First-principles data

Task: estimate the DFT-PBEsol result for Hg₃Cd₃Se₅Te (P3m1).
Answer: G_VRH 14.29 GPa, E_VRH 39.12 GPa, C11 73.82 GPa, C12 40.60 GPa, C13 35.18 GPa and C33 77.86 GPa

Q: What does rev-vdW-DF2 give for Ti₃S₂Se₄ (P3m1)?
A: The density of states within about 0.2 eV of the Fermi energy is 0.303 states/eV per atom.

Q: What does hybrid DFT (HSE06) give for NiCu₃Se₂S₂ (Cmm2)?
A: The E_form is -0.13 eV per atom.

Task: estimate the DFT (r2SCAN) result for CuPdRh₆ (C2).
Answer: E_form 0.06 eV per atom

Q: What does hybrid DFT (HSE06) give for CsHg (Pm-3m)?
A: The calculated band gap is 0.00 eV.

Task: estimate the rMS-RPBEl result for Zn₃Pt₂Nd (P6/mmm).
Answer: largest single-site spin moment (m_max) 2.913 μB

Task: estimate the rSCAN result for Al₂GaInP₄ (R3m).
Answer: V/N 21.6 Å^3/atom

Task: estimate the vdW-DF-C09 result for C₉H₈BrNS (P-1) (remark: doubtful).
Answer: orientationally averaged effective hole mass (harmonic average) 3.109 m0

Q: What does PET-OMat-S (machine-learned potential) give for PtTiSi₂ (Pmmm) (remark: doubtful: it relaxed to a cell whose proportions differ from the given one's by over 8%)?
A: The V/N is 14.3 Å^3/atom.

Task: estimate the DFT (r2SCAN) result for PbGeS2O8 (R-3m).
Answer: V/N 12.4 Å^3/atom

Q: What does DFT-PBEsol give for Sn₄CuAu₂ (R-3m) (keeping the Au₂AgSn₄ lattice)?
A: The bulk modulus is 63 GPa.

Q: What does N12 give for Sc₄BSb₂ (I4/mmm) (-3% isotropic strain within the (100) plane)?
A: The V/N is 19.7 Å^3/atom.

Q: What does TM give for manganese distannide (P4/mmm) (remark: not the ground state)?
A: The magnetic moment per atom is 1.03 μ_B/atom.

Task: estimate the DFT-PBEsol result for VNi₂AgS₄ (P-42m) (+1% isotropic strain within the (001) plane).
Answer: magnetic moment per atom 0.20 μ_B/atom

Q: What does vdW-DF-cx give for InSnCrCl6 (P3)?
A: The largest single-site spin moment (m_max) is 2.776 μB.

Task: estimate the DFT-PBEsol result for cesium tetrafluoroarsenite (C2).
Answer: E_form -2.41 eV per atom

Q: What does hybrid DFT (HSE06) give for Ir₆Y₂B (Fm-3m) (+1% isotropic strain within the (001) plane)?
A: The density of states within about 0.2 eV of the Fermi energy is 0.341 states/eV per atom, the elastic strain energy is 4.003 meV/atom and the half-trace of the in-plane stress tensor (compression negative) is 4.133 GPa.

Q: What does DFT (r2SCAN) give for Co5Ge (P-3m1) (at 5 GPa)?
A: The dilatation ΔV/V is -2.453 %.

Q: What does r²SCAN+rVV10 give for Sn₂SeTe (Pmn2₁) ([100] axis strained uniaxially by +1.6%)?
A: The effective mass of electrons is 0.22 m0.

Q: What does rSCAN give for V₄SeTe₇ (P3m1) (remark: doubtful: it includes the strain energy of another functional's geometry)?
A: The E_form is -0.45 eV per atom.

Task: estimate the MACE-MPA-0 (machine-learned potential) result for NiSr₃As₂O₉ (P-3m1).
Answer: bulk modulus 136 GPa

Q: What does rev-vdW-DF2 give for Zr₂Se₃Te (P-6m2)?
A: The density of states within about 0.4 eV of the Fermi energy is 0.511 states/eV per atom.

Task: estimate the HSE12 result for C₂₀H₈N₂S₄ (P2₁) (under 1.5 GPa).
Answer: calculated band gap 2.55 eV

Task: estimate the AM05 result for MgAuF5 (P-1).
Answer: calculated band gap 1.90 eV

Q: What does DFT-PBEsol give for GaPt₂Sc (Cmcm)?
A: The calculated band gap is 0.00 eV.

Q: What does PBEsol+DMFT give for AuRhGeS4 (Imma)?
A: The largest long-lived d-shell local moment in the paramagnetic state is 0.044 μB and the largest unscreened (instantaneous) d-shell local moment is 1.192 μB.

Task: estimate the DFT (r2SCAN) result for Ni₅Si (C2/m).
Answer: E_form -0.26 eV per atom

Q: What does DFT-PBEsol give for In₂Ni₃AgZr₂ (P-4m2)?
A: The E_form is -0.36 eV per atom.

Task: estimate the hybrid DFT (HSE06) result for InSbO₂ (R-3m).
Answer: E_form -1.14 eV per atom

Task: estimate the DFT-PBEsol result for Cr₂Ta₅ (R-3m).
Answer: density of states within about 0.2 eV of the Fermi energy 1.089 states/eV per atom

Q: What does DFT (r2SCAN) give for Ag2FeCuSb2O8 (P-4)?
A: The E_form is -0.90 eV per atom.

Task: estimate the DFT-PBEsol result for NiPd₂IrSi₄ (Pm).
Answer: E_form -0.63 eV per atom